DFT results

Task: estimate the SOGGA result for a neutral gallium monovacancy (next to 3 P and 1 Sb) in Ga2In4P3Sb3 in P1, #1 (36-atom host supercell, chemical potentials taken from the elemental phases) (remark: doubtful: it includes the strain energy of another functional's geometry).
Answer: formation energy 1.83 eV

Q: What does r2SCAN+SOC give for a (110) slab of TaHfC2 in P4/nmm, #129 (4.5 Å thick film) (remark: doubtful: it includes the strain energy of another functional's geometry)?
A: The surface energy is 1.93 J/m2.

Q: What does r2SCAN meta-GGA give for a (100) slab of AgPt8 in I4/mmm, #139 (5.0 Å thick film)?
A: The work function Φ is 5.55 eV.

Q: What does r2SCAN+D3(BJ) give for Al2GaPSb2 in P3m1, #156?
A: The calculated largest eigenvalue gap in the neighborhood of the Fermi level is 0.633 eV and the calculated energy gap between occupied and unoccupied states is 0.633 eV.

Q: What does rVV10 give for a sheet of CoCl3 in P-31m, #162 (number of layers: 1)?
A: The valence band maximum below the vacuum level is 6.77 eV.

Q: What does MACE-MPA-0+D3(BJ) (machine-learned potential) give for Ti2CaO5 in P-1, #2?
A: The average volume per atom is 12.3 Å^3/atom.

Task: estimate the SevenNet-0 (machine-learned potential) result for a (11-20) slab of InY2P in R-3m, #166 (3.9 Å thick film).
Answer: surface energy 1.08 J/m2

Q: What does r2SCAN+D3(BJ) give for ScRbO2 in I-42d, #122?
A: The effective mass of electrons is 0.46 mₑ.